DFT results

Co2Pd in P-62m, (10-10) surface, 11.7 Å film | MEAM (force field) | surface formation energy: 2.08 J/m²
Ag4Al3 intermetallic in Cm, (010) surface plane, 7.4 Å film | PBEsol | surface formation energy: 1.12 J/m²
ScGa4Al3N8 (scandium gallium aluminum nitride) in Cm, neutral gallium-on-aluminum antisite (site 2 of 3), 32-atom cell, from the pure elements | HSE06 | E_f: 1.87 eV
Cs3NaAu2As2 (cesium sodium gold arsenide) in Pm | AM05 (remark: doubtful: it includes the strain energy of another functional's geometry) | formation enthalpy: -0.49 eV atom⁻¹
AuGa2 in Fm-3m, (111) surface, 7.0 Å film | r²SCAN | surface formation energy: 0.73 J/m²
ScZrAl intermetallic in I4mm, hafnium incorporated on the zirconium sublattice, 1 in 9 | HSE06 | substitutional energy: 0.11 eV
BaTaRhO6 in P312, (11-20) surface, 5.3 Å film | PBEsol | electron affinity χ: 5.43 eV
YbCeSe3 in Cmcm, (110) surface, 15.2 Å film | r²SCAN | density of electronic states g(E) within roughly 0.2 eV on either side of the Fermi level: 0.784 states/eV per atom
Zr2TiSnO8 (zirconium titanium tin oxide) in C222 | RPA@r2SCAN | formation enthalpy: -3.04 eV atom⁻¹
Sc2Pd8Zn2InGa3 in Immm | PBEsol | volume per atom: 15.2 Å³ per atom
Y3Rh9Sn3Si2 (yttrium rhodium tin silicide) in P-62m | HSE06 | density of electronic states g(E) within roughly 0.4 eV on either side of the Fermi level: 0.190 states/eV per atom
VPd5 intermetallic in Cmmm, (010) surface plane, 11.4 Å film | PBEsol+DMFT | calculated band-gap energy: 0.00 eV
MoPd2Au2 intermetallic in P-3m1 | EAM (force field) | volume per atom: 16.2 Å³ per atom
damiaoite (PtIn2), cadmium incorporated on the platinum sublattice, 1 in 8 | r²SCAN | substitutional energy: 1.97 eV
Zr3Ti2TaN6 (zirconium titanium tantalum nitride) in C2/m, (010) surface plane, 4.7 Å film | HSE06 (remark: doubtful: it includes the strain energy of another functional's geometry) | surface formation energy: 2.68 J/m²
TiV2 intermetallic, (10-10) surface slab, about 13 Å thick | r²SCAN | work function: 4.01 eV
TaW3S4Se4 in Pm, antimony incorporated on the tungsten sublattice (site 3 of 3), 1 in 6 | r2SCAN+D3(BJ) | density of electronic states g(E) within roughly 0.4 eV on either side of the Fermi level: 0.351 states/eV per atom
NbWMo2C2 in P21, neutral Mo vacancy (site 1 of 2), 24-atom cell | HSE06 | density of electronic states g(E) within roughly 0.4 eV on either side of the Fermi level: 0.377 states/eV per atom
Zr6PTe29 in Amm2 | r2SCAN+D3(BJ) | calculated HOMO-LUMO gap: 0.000 eV
Ti2Nb2CN3 (110) surface in P4mm, 10.8 Å film | PBEsol | surface formation energy: 1.43 J/m²
ordered Hf0.5Zr0.5V2 in F-43m | optB88-vdW | density of electronic states g(E) within roughly 0.4 eV on either side of the Fermi level: 1.920 states/eV per atom
Fe5Pt6Ni intermetallic in Cmmm, neutral iron vacancy (site 2 of 3), 36-atom cell | HSE06 | density of electronic states g(E) within roughly 0.4 eV on either side of the Fermi level: 0.276 states/eV per atom | spin polarisation of the electronic states near the Fermi level: -26.84 % | total spin moment m_s of the cell: 58.57 Bohr magnetons | largest local spin magnetic moment μ_spin: 3.706 Bohr magnetons
TaCo4 intermetallic in I4/m | r²SCAN | density of electronic states g(E) within roughly 0.4 eV on either side of the Fermi level: 0.862 states/eV per atom | spin polarisation of the electronic states near the Fermi level: -50.17 % | largest local spin magnetic moment μ_spin: 1.507 Bohr magnetons
La3Bi2Se (lanthanum bismuth selenide) in P-3m1 | PET-OMat-S (machine-learned potential) | formation enthalpy: -1.34 eV atom⁻¹